First-principles data

According to r²SCAN, interstitial B in BN [F-43m] (charge 0, C2v symmetry) has a bond length B-N (at the defect) of 1.274 Å and a net spin moment of 1 μB.